First-principles data

r2SCAN ΔSCF on r2SCAN+rVV10 geometries predicts that a C atom (bonded to 3 H and C; one of 3 alike) of intact adsorbed tBuNHNH2 on bare Cu(111) (coverage 1.14 per nm²) (remark: not checked against measurements) has an initial-state part of the C 1s shift (relative to C bonded to 3 H and C in gaseous tBuNHNH2, a mean over 3 such atoms, after adding the adsorbate-free surface's work function) of 1.96 eV.

r2SCAN ΔSCF on r2SCAN+rVV10 geometries predicts that a C atom (in CH3; bonded to 3 H, and to Ge of the surface) of reacted InMe3 (split into CH3In (on Ge and Si), CH3 (on Ge) and CH3 (on Si)) on bare Si0.5Ge0.5(100), with buckled dimers (p(2×2)) (coverage 0.82 per nm²) (remark: its lab check passed, but had no case like this; one random arrangement of the alloy; other products may be lower) has an E<sub>B</sub>(C 1s) (adsorbate-free surface E<sub>vac</sub> = 0, calibrated to one experimental line) of 289.02 eV.

HSE06 hybrid DFT gives the Si<sub>N</sub>-Al<sub>Si</sub> complex in β-N<sub>4</sub>Si<sub>3</sub> (lowest-energy configuration for each charge state) (remark: the pair may not be bound; not checked against measurements) a transition level ε(0/2+) measured from the VBM of 1.83 eV, a d(E<sub>T</sub> − E<sub>V</sub>)/dp, +2/0 level of 30 meV/GPa and a pressure dependence of the (+2/0) level depth below E<sub>C</sub>, d(E<sub>C</sub> − E<sub>T</sub>)/dP of -16 meV/GPa.

HSE06 hybrid DFT gives near-interfacial Na_i defect in a SiO<sub>2</sub>/Si<sub>3</sub>N<sub>4</sub> stack (4.8 Å into the amorphous Si3N4 from interface 2, bonded to 1 H + 3 N at charge +1) (remark: one site in one model; shallow levels aren't counted) a stable charge state across the a-Si<sub>3</sub>N<sub>4</sub> band gap of 1 e.

binary-encounter-Bethe (BEB) theory on G0W0 levels//ωB97X-D3(BJ) predicts that gaseous SbCl2(NHMe) (name: dichloro(methylamido)antimony) (remark: this method missed its lab check) has a peak electron-impact total ionization cross section (TICS) of 17.0 Å².

optB88-vdW//rev-vdW-DF2 predicts that CH<sub>3</sub>CHCCHCCHCH adsorbed on the Co/Si-terminated CoSi<sub>2</sub>(110) surface (remark: the same calculation in rev-vdW-DF2 missed its lab check) has an E<sub>form</sub> using CH<sub>4</sub> gas and H<sub>2</sub> gas as references of 5.93 eV.

HISS predicts that Os<sub>Cd</sub> in CdTe (spin-polarized, total moment 1 μB at charge state +1 and 2 μB at charge state 0) (remark: the spin is unsure) has a ΔQ (+1/0) of 5.32 amu^½ Å and a largest shift in atomic position between the relaxed +1 and 0 charge states of 0.20 angstrom.

HSE06 hybrid DFT gives P on Si's site next to interstitial H in α-quartz SiO2 (P3221) (net spin 1 μB at charge +1 and 0 μB at charge 0, in a metastable form at charge 0) (remark: it has rearranged away from the named sites; one charge is never the lowest (negative U)) a transition level ε(0/1+) measured from the VBM of 2.74 eV and a transition level ε(0/1+) measured down from the CBM of 5.09 eV.

r2SCAN meta-GGA predicts that a Zn atom (bonded to 4 O; 2.23 Å from the defect) at an O vacancy holding one H (charge +1; as H on metal; the missing O was bonded to 3 In and 1 Zn; nearest metals In at 2.1 Å, In at 2.2 Å, Zn at 2.2 Å, In at 2.4 Å and Ga at 2.9 Å) in amorphous indium gallium zinc oxide with an atomic ratio of In:Ga:Zn = 3:1:1 (remark: not checked against measurements; a learned potential made the glass; without the cell's charged background, about 0.2 eV higher per unit of positive charge; with the core hole its sign may differ) has an initial-state Zn 1s core-level shift (CLS) from the mean Zn binding energy in the defect-free film of -0.03 eV and an initial-state ΔBE(Zn 1s) vs. the same atom without the defect of 0.14 eV.

r2SCAN+rVV10 predicts that the band of the skeletal bend at C bonded to two C and four Ru (mixed with the antisymmetric Ru-C stretch of C bonded to two C and four Ru; antisymmetric Ru-C stretch of CH bonded to two C and two Ru; one mode per cell) at the reacting site after the step RuCp2 → C10H9Ru* + H* (RuCp2 dissociates at a C-H bond of a ring) on bare Ru(0001) (1.0 nm² cell) (remark: such values missed their lab check in r2SCAN+rVV10; the product may have lower forms) has a harmonic frequency of 542 cm^-1 and a harmonic frequency of the deuterated isotopologue (D replacing H) of 513 cm^-1.

LAK on r2SCAN geometries gives an In atom (bonded to 6 O; 3.61 Å from the defect) at an O vacancy (charge +2; the missing O was bonded to 3 Ga; nearest metals Ga at 1.6 Å, Ga at 2.3 Å, Ga at 3.0 Å, Ga at 3.2 Å and Ga at 3.3 Å) in amorphous indium gallium zinc oxide with an atomic ratio of In:Ga:Zn = 1:4:1 (remark: such values missed their lab check, which had only other elements; a learned potential made the glass; includes a lasting rearrangement of the glass; the sign means little, as η is near 1) a quadrupole coupling constant C_Q of ¹¹⁵In of 113 MHz.

HSE06 on r2SCAN geometries gives an O atom (of a hydroxyl; neighbours Ga at 1.87 Å (which has 4 O), Zn at 2.10 Å (5 O); H at 0.985 Å; 0.98 Å from the defect) at interstitial H (charge +1; as a hydroxyl; nearest metals Ga at 2.4 Å, Ga at 2.8 Å, Ga at 2.8 Å, Zn at 2.8 Å and Ga at 2.9 Å) in amorphous indium gallium zinc oxide with an atomic ratio of In:Ga:Zn = 1:2:1 (remark: such values missed their lab check; a learned potential made the glass; includes a lasting rearrangement of the glass; the sign means little, as η is near 1) a ¹⁷O quadrupolar coupling constant C_Q of 5.57 MHz and an electric field gradient asymmetry parameter of 0.81.

HSE06 hybrid DFT predicts that Pt<sub>Ge</sub> in Ge<sub>4</sub>SSe<sub>3</sub> (P-1) (ordered alloy, Wyckoff 2i, site coordination 1 S + 2 Se, d<sub>avg</sub> = 2.53 Å) (remark: a charge may not be stable; a further charge may be stable) has a maximum stable charge state of 1 e.

LAK on r2SCAN geometries predicts that In<sub>2</sub>O<sub>3</sub> (Ia-3) doped with cerium to 9.5×10²⁰ cm⁻³ (3.12% of the indium sites) (periodically repeated neutral dopants, site with 6 O neighbors and point symmetry 2, r2SCAN lattice constants of the pristine host, no SOC) (remark: not checked against measurements; another form is close in energy, and other methods may prefer it; dopant states pin the Fermi level, so the carrier count is an estimate) has a mean energy of the minority-spin Ce f level in the conduction band (above the valence band edge) of 4.51 eV, a bottom of the minority-spin Ce f level in the conduction band (above the valence band edge) of 4.06 eV, a top of the minority-spin Ce f level in the conduction band (above the valence band edge) of 4.73 eV, a filling of the minority-spin Ce f level in the conduction band of 0.0 % and a share on Ce of the minority-spin Ce f level in the conduction band of 88 %.

r2SCAN meta-GGA predicts that interstitial Zr in monoclinic ZrO2 (P21/c) (net spin 0 μB at charge +4 and 1 μB at charge +3) (remark: such values missed their lab check) has a luminescence band width at 0 K for capture of an electron by the defect with charge +4 of 0.49 eV.

HSE06 hybrid DFT gives a vacant oxygen site near the boundary between amorphous SiO<sub>2</sub> and the (-201) face of β-phase Ga<sub>2</sub>O<sub>3</sub> (1.7 Å into the β-Ga<sub>2</sub>O<sub>3</sub> layer from interface 1, site with 3 gallium neighbours) (remark: one site in one model; a metastable level; this method missed its lab check; includes rebonding) a vertical level above valence band of β-Ga2O3 (charge +1 to 0) of 4.59 eV, a lattice relaxation energy following the vertical +1 → 0 transition of 1.74 eV, a vertical level above valence band of β-Ga2O3 (charge 0 to +1) of 1.22 eV, a lattice relaxation energy following the vertical 0 → +1 transition of 1.62 eV and a ΔQ (+1/0) of 12.7 amu^½ Å.

DFT-LDA gives anatase TiO<sub>2</sub> with 4 Ti replaced by Sb and 1 Ti vacancy per 16 f.u. (relaxed to zero stress, lowest-energy configuration sampled, SG P1, axes as in ideal anatase, a ≤ b) (remark: the same calculation in r2SCAN+rVV10 missed its lab check) a soft-mode frequency (E ∥ a) of 157 cm^-1, a frequency of the b-polarised soft phonon of 261 cm^-1, a soft-mode frequency along the c axis of 341 cm^-1, a ratio of the soft-mode dielectric strength to the ionic permittivity along a of 0.10, a proportion of the ionic dielectric response along b arising from the soft phonon of 0.17 and a relative contribution of the soft mode to the lattice dielectric constant along c of 0.21.

r2SCAN+rVV10 + transition-state theory with a kT/h prefactor gives a near-interface oxygen vacancy in the a-Al<sub>2</sub>O<sub>3</sub>/SnO(001) stack (7.6 Å into the SnO from interface 1, total charge +1, reaction: H in the O vacancy → the vacancy + H on a nearby anion) (remark: one path at one site in one model; not checked against measurements) a log10 of the ZPE-corrected forward rate constant in s⁻¹ at 125 °C of -8.4, a log10 of the ZPE-corrected forward rate constant in s⁻¹ at 400 °C of 0.5, a zero-point-corrected log10 of the reverse reaction rate in s⁻¹ at 125 °C of 7.8 and a zero-point-corrected log10 of the reverse reaction rate in s⁻¹ at 400 °C of 10.1.

r2SCAN + one-dimensional multiphonon theory with HSE06 coupling predicts that a vacancy of Ga in zinc-blende GaP (F-43m) (net spin 2 μB at charge -1 and 1 μB at charge -2) (remark: the carrier changes its orbital on the way; from an extrapolated curve; other routes probably dominate; such values missed their lab check badly, and real capture can be far faster) has a hole trapping cross-section at 300 K, direct multiphonon mechanism, trap charge -2 before capture of 6.7e-19 cm².

harmonic transition-state theory on optB88-vdW//rev-vdW-DF2 gives the reaction Ti(CH3)2Cp2* → Ti(CH3)Cp2* + CH3* on Si-terminated C54-TiSi2(111) precovered with 3.9 N(CH3)2 per nm² (supercell area of 1.82 nm²) (remark: the same calculation in rev-vdW-DF2 missed its lab check on clean surfaces' barriers; the search may have missed a lower arrangement of the layer; may be too fast, as any rise to the separated fragments isn't counted) a base-10 logarithm of the forward reaction rate constant in s⁻¹ at 200 °C of 2.9, a base-10 logarithm of the forward reaction rate constant in s⁻¹ at 300 °C of 4.5, a base-10 logarithm of the forward reaction rate constant in s⁻¹ at 400 °C of 5.6 and a log10(reaction probability per collision from the gas) at 300 °C, site blocking by the layer ignored of -6.6.

RPBE//rev-vdW-DF2 predicts that the reaction chd* → cyclo[CH<sub>2</sub>CHCHCHCHCH]* + H* on Mo(110) precovered with 10.7 F per nm² (1.12 nm² cell, chd: 1,3-cyclohexadiene) (remark: the layer has a lower arrangement that the search missed; the layer rearranges into a higher form than its reference, and a lower one may exist; any barrier to entering the layer is left out) has a TS energy vs. gas-phase reactant of 0.08 eV.

B3LYP-D4/C-PCM predicts that the first transition state in the aqueous cleavage of the B-O bond of B(OH)F-OSi(OH)3 (a cluster model of borosilicate glass) by two HF (3 further explicit waters, etchant at 1 mol/L, its parts already together, associative path; at this point: B-F forms and H transfer) has a B-O bond distance (bond to the leaving group) of 1.365 angstrom, a magnitude of the unstable-mode frequency of 171 cm^-1, a forming B–F bond distance of 2.144 angstrom and a bond angle between the attacking and departing groups of 97 °.

rev-vdW-DF2 gives AlI adsorbed on the O-precovered (8.9 nm⁻²), Al/Rh-terminated RhAl(110) surface (supercell area of 1.01 nm²) (remark: the surface itself rearranges; may include a further rebuilding of the surface) a shortest Al_ads–Al_surf distance of 2.77 angstrom, a minimum adsorbate–surface Al–Rh distance of 3.03 angstrom and an Al-I bond length of the adsorbed species of 2.48 angstrom.

r2SCAN on r2SCAN+rVV10 geometries predicts that one Ne atom in a-HfAl<sub>2</sub>O<sub>5</sub> (lowest-energy solute site in one amorphous cell, centred 2.23 Å from the nearest atom of the solute-free host, minimum solute–host separation r(Ne–O) = 2.37 Å) (remark: not checked against measurements; a learned potential made the glass) has an insertion energy (from the gas phase, negative when bound) of 0.79 eV.